Simulation summary

SiMe3Cl adsorbed on bare Ge(111), with adatoms and rest atoms (2×2), undissociated, 0.60 molecules/nm² | r2SCAN+rVV10 | shortest nonbonded distance from Cl of the adsorbed species to Ge of the substrate surface: 3.77 Å
wet-etch step in which aqueous F⁻ together with NH<sub>4</sub>⁺ breaks the Si-Ge bond of SiH<sub>2</sub>(OH)-GeH<sub>3</sub> (cluster model for SiGe), 3 additional explicit water molecules, 1 M preassociated etchant, associative pathway | PBE0-D3(BJ)/SMD//B3LYP-D4 (remark: this method missed its lab check) | ΔG(separated reactants → product complex) at 25 °C: -51.0 kJ mol⁻¹
AlRh (Pm-3m, #221), V_Rh–Br complex | PBEsol on rescaled r2SCAN geometries (remark: not checked against measurements; the small cell strains the interstitial, raising its energy) | common logarithm of the vacancy content per matrix atom that puts half of the Br in Br–vacancy complexes at 100 °C: -72.1 | common logarithm of the vacancy content per matrix atom that puts half of the Br in Br–vacancy complexes at 400 °C: -40.1 | common logarithm of the vacancy content per matrix atom that puts half of the Br in Br–vacancy complexes at 800 °C: -25.2
gaseous IrCl, name: iridium monochloride | binary-encounter-Bethe (BEB) theory on G0W0 levels//ωB97X-D3(BJ) (remark: not checked against measurements) | peak value of the total electron ionisation cross-section Q<sub>ion</sub>: 11.1 Å² | electron energy at the ionization cross section maximum: 66 eV
Si-O bond-breaking step in wet etching of Ti silicate by aqueous HF<sub>2</sub>⁻ (cluster model Si(OH)<sub>3</sub>-OTi(OH)<sub>3</sub>), with 3 extra explicit water molecules and 1 M etchant, via an associative route | ωB97M-V/SMD//B3LYP-D4 (remark: this method missed its lab check; the metal has fewer neighbors than in many solids, so may react far more easily than its film; the metal may hold too few waters; forms with a further bridge, which can be much lower, were left out) | maximum Gibbs energy rise from the reactants or any minimum to a later transition state at 25 °C: 34.8 kJ mol⁻¹ | decadic logarithm of the Eyring–Polanyi rate per bond in s⁻¹ at 25 °C with etchant at 1 mol dm⁻³: 6.7
anatase TiO<sub>2</sub>, Mn-on-Ti substitution, total magnetic moment 3 μB for q = 0 and 4 μB for q = -1 | DFT-r2SCAN (remark: this method missed its lab check) | transition level ε(0/-) measured from the VBM: 2.13 eV | transition level ε(0/-) measured down from the CBM: 0.40 eV
oxygen-vacancy–fluorine complex near the interface of an amorphous ZrO<sub>2</sub> film on amorphous Al<sub>2</sub>O<sub>3</sub>, at a depth of 1.8 Å in amorphous ZrO<sub>2</sub> from interface 1 | HISS (remark: one site in one model; a lower structure may be missing; not checked against measurements) | detachment energy of fluorine as a free atom when the Fermi level lies at the valence band edge of amorphous ZrO<sub>2</sub>: 1.47 eV | E<sub>bind</sub> of F (isolated-atom reference, positive = stable against loss of the atom), E<sub>F</sub> at mid-gap of amorphous ZrO<sub>2</sub>: 4.40 eV
gaseous AsO2Cl, name: chlorodioxoarsenic | binary-encounter-Bethe (BEB) theory on G0W0 levels//ωB97X-D3(BJ) (remark: not checked against measurements) | electron collisional ionisation rate coefficient in a Maxwellian plasma with kT_e = 2 eV: 8.5e-17 m³/s | electron collisional ionisation rate coefficient in a Maxwellian plasma with kT_e = 3 eV: 1e-15 m³/s | electron collisional ionisation rate coefficient in a Maxwellian plasma with kT_e = 5 eV: 8.6e-15 m³/s | electron collisional ionisation rate coefficient in a Maxwellian plasma with kT_e = 10 eV: 5.3e-14 m³/s
Si dangling bond (backed by two Si and one O) with added NH2 near the interface of HfO2/SiO2 on Si(001), 0.5 Å from the bottom SiO<sub>2</sub>/Si(001) interface (interface 4), on the Si side | DFT-r2SCAN (remark: one site in one model; shallow levels aren't counted; a lower structure may be missing; its depth differs with its charge) | single stable charge state over the full range of E<sub>F</sub> in the Si gap: 0.00 e
monoclinic Ga<sub>2</sub>O<sub>3</sub>, Mo-on-Ga substitution, 6-fold O-coordinated Ga site, mean distance 2.00 Å, total magnetic moment 2 μB for q = +1 and 3 μB for q = 0 | DFT-r2SCAN (remark: the host also self-traps holes; such barriers missed their lab check, and real ones can be far lower) | E<sub>b</sub> (Marcus), hole capture, q = 0: 0.61 eV
sapphire (Al<sub>2</sub>O<sub>3</sub>), H–Zn defect pair (H<sub>i</sub>–Zn<sub>Al</sub>), charge -1, spin 1/2, about C3 symmetry, nucleus: O with 3 Al at 1.81 to 1.91 Å and 1 Zn at 1.99 Å, 2.11 Å from the atom with the most spin, mean of 3 alike | r2SCAN on HSE06 geometries (remark: this charge is never the stable one; in a test radical the isotropic part was over 25% off the all-electron value) | ¹⁷O Fermi contact term: -43.1 MHz | ¹⁷O anisotropic HFCC A<sub>aniso</sub> (A∥ = A<sub>iso</sub> + 2A_aniso): -10.8 MHz
Sn-doped GaN (P63mc, 1.39% of N sites substituted, 6.1×10²⁰ cm⁻³), non-SOC calculation, ordered array of neutral impurities, host at its undoped r2SCAN lattice constants | LAK on r2SCAN geometries (remark: not checked against measurements) | tin character of the conduction band edge: 0.5 % | CB edge exchange splitting (minority spin minus majority spin): 0.009 eV
Ga vacancy near the interface of Al<sub>2</sub>O<sub>3</sub> on In<sub>0.5</sub>Ga<sub>0.5</sub>As(001) with As surface termination, 5.4 Å deep in In<sub>0.5</sub>Ga<sub>0.5</sub>As at the lower interface 2, As-terminated In<sub>0.5</sub>Ga<sub>0.5</sub>As(001)/Al<sub>2</sub>O<sub>3</sub>, 4 As neighbours | DFT-HSE06 (remark: one site in one model; one charge is only metastable; this method missed its lab check) | -2/-3 CTL relative to the In<sub>0.5</sub>Ga<sub>0.5</sub>As VBM: 0.64 eV | trap depth below the In<sub>0.5</sub>Ga<sub>0.5</sub>As conduction band edge, -2/-3 transition: -0.12 eV | (-2/-3) charge transition level above the VBM of amorphous Al<sub>2</sub>O<sub>3</sub>: 4.22 eV | E<sub>c</sub> − E(-2/-3), amorphous Al<sub>2</sub>O<sub>3</sub>: 1.22 eV
dehydrated a-SiO<sub>2</sub> (strained, exposed Si sites, 1.4 free OH nm⁻²), C atom (bonded to 3 H and O; one of 3 alike) of intact adsorbed Si(nPr)(OMe)3, areal coverage of 0.69 per square nanometer | HSE06 ΔSCF on r2SCAN+rVV10 geometries (remark: not checked against measurements; one small patch, and a learned potential made the glass; the surface is metastable, as it has a lower form) | core-level C 1s binding-energy shift (relative to C bonded to 3 H and O in gaseous Si(nPr)(OMe)3, a mean over 3 such atoms): 0.71 eV
Si vacancy near the Si(001)/pseudomorphic Ge interface, 4.8 Å into Si from interface 1, 4-fold Si-coordinated site | TASK (remark: one site in one model; shallow levels aren't counted) | single stable charge state over the full range of E<sub>F</sub> in the Ge gap: -2 e
unmodified HfO<sub>2</sub>(001) in the monoclinic phase, ordered monolayer of the carboxylic acid C8H8O2 (R-COOH → RCOO* + H*, R = benzyl, H* on a surface anion) | r2SCAN+rVV10 on rev-vdW-DF2 geometries (remark: not checked against measurements; the surface may rebuild to a lower form; a small difference, which magnifies errors; at one density or more, includes a rearrangement of the surface) | ΔE per added molecule (2.53 → 3.79 molecules/nm², ΔE < 0 favorable): -2.5 eV